Simulation summary

According to PBE0-D3(BJ)/SMD//B3LYP-D4, the aqueous oxidation of the Ge-Si bond in GeH(SiH3)(OH)-SiH3, a cluster model of SiGe, by peracetic acid with HF (stepwise oxidation mechanism, with 3 additional explicit waters, etchant as a preformed complex at 1 M) (remark: this method missed its lab check; the change with temperature is unreliable; ωB97M-V's barriers for Ge and SiGe are far above those from measured etch rates) has a common logarithm of the transition-state theory (TST) rate per bond per second with 1 molar pre-associated etchant at 80 °C of 1.4. According to r2SCAN-D4/SMD//B3LYP-D4, F⁻-mediated splitting of Ge(OH)3-OGe(OH)3 (GeO2 model cluster) at its Ge–O bond under aqueous conditions (6 additional explicit H₂O, etchant at 1 mol L⁻¹, associative reaction path) (remark: this method missed its lab check; the change with temperature is unreliable) has a log₁₀(k_TST/s⁻¹) per bond (80 °C, [etchant] = 1 M) of 5.7.